- Pb4SnS5 (I4/mmm, no. 139), under an applied pressure of 4 GPa: PBE ΔV/V -6.547 %